Computed values

r2SCAN gives ZrCo5P2 [Immm] a 11 component of the elastic stiffness tensor in Voigt notation of 353 GPa, a 12 component of the elastic stiffness tensor in Voigt notation of 121 GPa, a 13 component of the elastic stiffness tensor in Voigt notation of 168 GPa, a 22 component of the elastic stiffness tensor in Voigt notation of 454 GPa, a 23 component of the elastic stiffness tensor in Voigt notation of 110 GPa and a 33 component of the elastic stiffness tensor in Voigt notation of 356 GPa.
r2SCAN gives YFeGe₂ (yttrium iron germanide) [Pnma] a Fe–Ge nearest-neighbor distance of 2.39 Å and an Y–Ge nearest-neighbor distance of 2.97 Å.
r²SCAN+rVV10 gives La₄IrPtSe₂ (lanthanum iridium platinum selenide) [P2/m] a La–Ir nearest-neighbor distance of 2.89 Å, a La–Pt nearest-neighbor distance of 2.96 Å and a La–Se nearest-neighbor distance of 3.11 Å.
r2SCAN predicts that AcH(CN₂) [P2₁/m] has a mean Ac Bader volume of 22.4 Å3, a mean C Bader volume of 6.7 Å3, a mean N Bader volume of 17.0 Å3 and a mean H Bader volume of 9.3 Å3.
r2SCAN predicts that intermetallic CaNiCu [Cm] has an imaginary part of the interband dielectric function at 3 eV of 8.6 and an imaginary part of the interband dielectric function at 5 eV of 4.4.
r2SCAN predicts that Nb₂Ni₂GeSi [Pmc2₁] has a worst-axis resistivity scaling figure of merit ρ0 × λ of 31.3 ×10⁻¹⁶ Ω m².
r2SCAN predicts that CaYIrGe₂ (calcium yttrium iridium germanide) [C2/m] has a CIE L* of 71, an a* coordinate in CIELAB color space of 0.00, a CIE b* of -2 and a chroma C* of 2.
r²SCAN+rVV10 predicts that Na₂TeCl₅ [Cmcm] has a Drude plasma frequency of 2.64 eV, an RMS Fermi velocity of 11.0 ×10⁵ m/s, an interconnect figure of merit ρλ of 77.0 ×10⁻¹⁶ Ω m², a lowest free-carrier plasma energy of 0.07 eV, a maximum plasma energy ħω_p of 4.57 eV and a product of resistivity and electron mean free path along the most favourable axis of 25.7 ×10⁻¹⁶ Ω m².
r2SCAN predicts that intermetallic RuRh₂Pd₂ [P-3m1] has a CIE L* of 91, an a* coordinate in CIELAB color space of 1, a CIE b* of 2 and a chroma C* of 2.
r²SCAN shifted to the HSE06 gap predicts that Y₃AuO₆ (yttrium gold oxide) [P-1] has an E_onset (direct absorption, α = 1/μm) of 3.74 eV, a calculated absorption onset energy minus bandgap of 0.13 eV, an E_onset (direct absorption, α = 10/μm) of 4.28 eV, an α_dir(589 nm) of 0.00 per μm and an ideal solar cell efficiency η (thickness L = 0.5 μm, direct absorption) of 0.5 %.
r2SCAN predicts that SrLa₂YS₄ (strontium lanthanum yttrium sulfide) [P2/m] has an unscreened Drude plasma energy of 4.32 eV, a smallest principal Drude plasma energy ħω_p of 4.10 eV, a first (lowest) plasmon energy of 2.61 eV, an above-plasmon transparency window width of 0.00 eV, a LSPR quality factor −ε′/ε″ (λ = 633 nm) of 0.56 and a solar absorptivity of the opaque material of 42 %.
r2SCAN predicts that zinc metaborate [C2/c] has a conduction-band effective mass along a of 0.40 m₀, an electron mass parallel to the b-axis of 0.52 m₀ and a conduction-band effective mass normal to the (001) plane of 1.2 m₀.
r2SCAN predicts that Sc₂Ir₃Si₄ (scandium iridium silicide) [Cmce] has an imaginary part of the interband dielectric function at 3 eV of 12 and an imaginary part of the interband dielectric function at 5 eV of 10.
r²SCAN shifted to the HSE06 gap predicts that CuAlSnS₄ (copper aluminum tin sulfide) [Imma] has a refractive index in the long-wavelength limit of 2.74, an ε∞ of 7.50, an index of refraction n for 589 nm light of 3.02, a birefringence in the long-wavelength limit of 0.095, a Δn(589 nm) of 0.091 and an E_onset (direct absorption, α = 1/μm) of 1.56 eV.
r2SCAN predicts that LaCrO₄Br [C2/m] has a mean La Bader volume of 19.0 Å3, a mean Cr Bader volume of 7.2 Å3, a mean Br Bader volume of 36.3 Å3 and a mean O Bader volume of 16.6 Å3.
r2SCAN predicts that intermetallic LuThPd₂ [Amm2] has a real part of the dielectric constant at a wavelength of 633 nm of -0.72 and an ε2 at 633 nm of 13.
r2SCAN predicts that YZrCu [P4/nmm] has an Y–Cu nearest-neighbor distance of 2.70 Å and a Zr–Cu nearest-neighbor distance of 2.71 Å.
r²SCAN+U+rVV10 gives HgMn₂SnCl₈ (mercury manganese tin chloride) [P2/m] an energy separation to the next valence band of the same spin of 0.03 eV.
r2SCAN predicts that NaCaGeO3(OH) [P21] has an energy above the hull (EAH) of 0.0 meV atom⁻¹, a cohesive energy of 4.76 eV per atom and a D_calc of 3.36 g/cm3.
r²SCAN+rVV10 predicts that Fr₂HgCl₄ (francium mercury chloride) [I4/mmm] has an electron effective mass in the ab plane of 0.50 m₀ and a conduction-band effective mass along c of 0.99 m₀.
r2SCAN gives Sc₃PdGa₃Ge₂ (scandium palladium gallium germanide) [P-62m] a mean Sc Bader volume of 11.7 Å3, a mean Pd Bader volume of 21.2 Å3, a mean Ga Bader volume of 17.1 Å3 and a mean Ge Bader volume of 24.5 Å3.
r2SCAN predicts that intermetallic Nb₆InSn [Amm2] has a wavelength of the reflectance dip of 470 nm and a dip reflectivity R_dip of 50 %.
r2SCAN gives intermetallic La₂Zn₃Ga₄Sn [P-4m2] a 5d-projected local density of states at the Fermi level per eV per lanthanum atom of 0.30, a 4f-projected local density of states at the Fermi level per eV per lanthanum atom of 0.10, a 3d-projected local density of states at the Fermi level per eV per zinc atom of 0.010, a 4s-projected local density of states at the Fermi level per eV per gallium atom of 0.026, a 4p-projected local density of states at the Fermi level per eV per gallium atom of 0.23 and a 5s-projected local density of states at the Fermi level per eV per tin atom of 0.060.
HSE06 predicts that La₆CO₃N₂ [C2/m] has a calculated band gap of 0.0 eV.
r2SCAN predicts that intermetallic CoRu₂Al₃ [P4/mmm] has an unscreened Drude plasma energy of 5.41 eV, a first (lowest) plasmon energy of 22.95 eV, a LSPR quality factor −ε′/ε″ (λ = 633 nm) of 0.19, a solar absorptivity of the opaque material of 40 %, a luminous transmittance of a 10 nm thick film of 42 % and an absorptive part ε2 of the interband dielectric function averaged from 800 to 2500 nm of 24.
r2SCAN predicts that KPtO₃ (potassium platinum oxide) [R-3] (remark: metallic, and in good metals electrons carry most of the heat) has a ratio of bulk modulus to shear modulus of 2.60, a longitudinal wave speed cL of 4.38 km s⁻¹, a S-wave velocity VS of 2.21 km s⁻¹, a Debye velocity of 2.47 km s⁻¹, a Debye temperature of 300 K and a κ_min of 0.81 W/(m·K).
r²SCAN+rVV10 gives AgBSe₂ [Cm] an effective mass of holes at 23° to the ab-plane normal of 0.20 m₀, a hole effective mass at 3° from [10−1] of 0.93 m₀ and an effective mass of holes in the b direction of 4.2 m₀.
r2SCAN predicts that intermetallic CaLa₂Sn₉ [P4/mmm] has a cell volume per atom of 27 Å3/atom.
r2SCAN gives Fe₂RuZnN (iron ruthenium zinc nitride) [P4/mmm] a worst-axis resistivity scaling figure of merit ρ0 × λ of 28.7 ×10⁻¹⁶ Ω m².
r2SCAN gives Sr2Ag3ZnGe4 [P-4m2] a real part of the dielectric constant at a wavelength of 633 nm of -2.8 and an ε2 at 633 nm of 5.8.
r²SCAN + spin-orbit coupling predicts that skutterudite Sn₃Ir₂S₃ has a spin-splitting energy ΔE (VB) of 0.00 meV, a k-linear spin-splitting coefficient of the valence band of 0.00 eV Å, a conduction band spin-splitting energy of 0.00 meV and a conduction-band spin-splitting coefficient α of 0.00 eV Å.
r²SCAN+rVV10 predicts that CsCdPuS3 [Cmcm] has an energy above the hull (EAH) of 1 meV atom⁻¹, a cohesive energy of 4.07 eV per atom, a D_calc of 5.56 g/cm3 and a formation energy with SOC of -1.551 eV per atom.